Formula & Symmetry & Case & Functional & Remark & Result & experimental value \\
\hline
Al$_5$P$_3$N$_2$ & R3m & (11-20)-oriented surface, 5.4 Å slab & DFT (PBE) & - & conduction band minimum below the vacuum level 4.58 eV & - \\
ordered Cd$_{0.25}$Hg$_{0.5}$Zn$_{0.25}$S & Cm & (010)-oriented surface, 8.2 Å slab & HSE06@PBE & - & ionization potential (IP) 6.51 eV & - \\
Si3CGe2 & P3m1 & neutral Ge vacancy (site 2 of 2), 24-atom cell & GFN1-xTB (tight binding) & - & mean density of states in a window of roughly ±0.4 eV centred on E$_F$ 0.235 states/eV per atom & - \\
ordered In$_{0.75}$Ga$_{0.25}$As$_{0.5}$Sb$_{0.5}$ & P3m1 & - & PET-MAD-S 1.6 (machine-learned potential) & - & bulk modulus 51 GPa & - \\
GeSi5 & P-3m1 & - & B3LYP & doubtful & calculated widest gap in the density of states around E$_F$ 1.939 eV; calculated energy separation between the highest filled and lowest empty states 1.939 eV & - \\
ordered In$_{0.5}$Ga$_{0.5}$Se$_{0.5}$Te$_{0.5}$ & Pm & - & hybrid DFT (HSE06) & - & calculated band gap 0.70 eV & - \\
Sn$_3$MgO$_4$ & Amm2 & - & RPBE+D3 & - & hole effective mass (harmonic mean over directions) 0.863 m_e & - \\
ilmenite NaSbO$_3$ & - & - & MACE-MPA-0 (machine-learned potential) & - & formation energy per atom -1.80 eV per atom & - \\
IrNbSi & Pnma & (001)-oriented surface, 10.9 Å slab & DFT (PBEsol) & - & mean density of states in a window of roughly ±0.2 eV centred on E$_F$ 0.701 states/eV per atom & - \\
HfWSe$_2$Te$_2$ & P-6m2 & arsenic incorporated on the tellurium sublattice, on 1 of 8 sublattice sites & PBE+D3(BJ) & - & mean density of states in a window of roughly ±0.4 eV centred on E$_F$ 0.475 states/eV per atom & - \\
Pd & Fm-3m & (110) surface, 4.2 Å film & CHGNet 0.3.0 (machine-learned potential) & - & surface formation energy 1.30 J/m^2 & Pd (fcc, Fm-3m): mean surface energy = 2.1 J/m² \\
MgCd$_2$S$_3$ & P3m1 & (11-20)-oriented surface, 8.2 Å slab & optB86b-vdW & - & conduction band minimum below the vacuum level 4.18 eV & - \\
NbSTe & R3m & two-dimensional structure, 1 layer thick & DFT (LDA) & - & mean density of states in a window of roughly ±0.2 eV centred on E$_F$ 1.136 states/eV per atom & - \\
Ni$_2$YB$_2$C & I4/mmm & (100)-oriented surface, 5.3 Å slab & PBE+rVV10L & - & mean density of states in a window of roughly ±0.2 eV centred on E$_F$ 0.542 states/eV per atom & - \\
Pt$_3$S$_2$Se$_4$ & C2/m & (010)-oriented surface, 7.4 Å slab & DFT (PBEsol) & - & WF 5.08 eV & - \\
Ga$_2$InSbAs$_2$ & P3m1 & neutral gallium self-interstitial, 24-atom supercell, referenced to the pure elements & MACE-MPA-0 (machine-learned potential) & - & E$_{form}$ 1.47 eV & - \\
Ti$_2$SrPbO$_6$ & P4/mmm & - & MACE-MPA-0+D3(BJ) (machine-learned potential) & - & atomic volume 12.2 A^3/atom & - \\
BN & P-6m2 & sheet, 2 layers & SCAN & doubtful & conduction band minimum below the vacuum level 1.14 eV & BN (cubic, F-43m): electron affinity = -0.3 eV \\
Cu$_8$O$_2$SeS & F-43m & - & AM05 & - & electron effective mass m* 0.53 m_e & - \\
CoNiB & Ima2 & Mn substituting for Co, 25% Mn & DFT (LDA) & - & mean density of states in a window of roughly ±0.4 eV centred on E$_F$ 0.931 states/eV per atom; DOS spin polarization near E$_F$ -14.66 %; net spin magnetic moment per cell 4.141 μ_B; maximum site-projected spin moment 2.536 μ_B & - \\
AlGaNAs & Pmm2 & - & AM05 & doubtful: the average over energy may be far from the value at the Fermi level itself, and can even change the other way & mean density of states in a window of roughly ±0.4 eV centred on E$_F$ 0.143 states/eV per atom & - \\
MgZnO2 & R3m & (11-20) surface, 6.5 Å film & rigid-ion Morse (force field) & - & surface formation energy 1.28 J/m^2 & - \\
Co$_2$C & Pnnm & (100)-oriented surface, 10.8 Å slab & PET-OMat-S (machine-learned potential) & - & surface formation energy 2.25 J/m^2 & - \\
InS & P-6m2 & neutral In vacancy (site 2 of 2), under +3% of biaxial strain in the (0001) plane, 32-atom cell & PBE+D3(BJ) & - & average outward relaxation of the first-neighbor shell around the defect 0.129 Å; max. displacement of host atoms 1.192 Å & - \\